[rigid-ion Morse (force field)] barium titanium oxide BaTiO3 in Amm2, No. 38, -1.6% (001) biaxial strain (remark: doubtful): energy relative to the unstrained cell = 7.382 meV/atom, mean in-plane stress, positive in tension = -5.919 GPa
[PET-OMAD-S (machine-learned potential)] GeSb2Se4 in R3m (remark: doubtful: it includes the strain energy of another functional's geometry): energy relative to the I-4m2 structure = -76.34 meV/atom
[MACE-MPA-0 (machine-learned potential)] TiSSe, two-dimensional crystal: mean in-plane Young's modulus of the sheet = 69.59 N/m
[MACE-MPA-0 (machine-learned potential)] TaNb2CN2 in P3m1, No. 156, +1.5% (0001) biaxial strain: volume = 11.4 Å³/atom
[PBEsol] K2LiBiCl6 in P4/mmm: density = 2.830 g/cm³, mean distance to the nearest neighbour = 2.753 Å, lattice constant a = 5.274 Å, lattice constant c = 10.69 Å, mean distance from the K site to its 17 nearest neighbours = 3.881 Å
[PBEsol] ordered Hf0.25Zr0.75O2 in P-4m2, No. 115, +1.6% (110) biaxial strain, out-of-plane dimension fixed: energy relative to the unstrained cell = 7.304 meV/atom, mean in-plane stress, positive in tension = 6.686 GPa
[r2SCAN] cesium potassium scandium iodide Cs2KScI6 in Fm-3m, No. 225 (remark: doubtful): electron effective mass = 1.97 m_e
[PBE] indium gold palladium antimonide InAuPdSb in F-43m, No. 216: density of states within about 0.2 eV of the Fermi level = 0.790 states/eV per atom, mean Fermi velocity = 5.087 10⁵ m/s
[PET-OMat-S+D3(BJ) (machine-learned potential)] lead aluminum hafnium oxide PbAl2HfO6 in P4/mmm, No. 123, at 6 GPa: volume = 9.9 Å³/atom
[PET-OMat-S (machine-learned potential)] silver chromium sulfide AgCrS2 in R3m, No. 160: bulk modulus = 74 GPa
[MACE-MPA-0 (machine-learned potential)] SrHfTe6, sheet, +4% biaxial strain in its plane: energy relative to the unstrained cell = 29.98 meV/atom, mean in-plane stress, positive in tension = 4.544 N/m
[CHGNet 0.3.0 (machine-learned potential)] Pt3Pd intermetallic in Cmmm, No. 65, ε_[100] = -1%, uniaxial: energy relative to the unstrained cell = 0.409 meV/atom, uniaxial stress, positive in tension = -0.700 GPa
[vdW-DF-C09] barium zirconium lead oxide Ba2ZrPbO6 in P4/mmm, No. 123 (remark: doubtful): hole mass (harmonic mean over directions) = 1.206 m_e
[PET-MAD-S 1.6 (machine-learned potential)] magnesium copper titanium telluride MgCu2TiTe4 in I-4, No. 82: formation energy = -0.52 eV/atom
[PET-OMat-S+D3(BJ) (machine-learned potential)] barium strontium hafnium oxide BaSrHf2O6 in P4/mmm, No. 123, +1.6% (110) biaxial strain: energy relative to the unstrained cell = 5.762 meV/atom, mean in-plane stress, positive in tension = 5.117 GPa
[r2SCAN] Hf3SiO4 in Imm2, No. 44: calculated band gap = 0.00 eV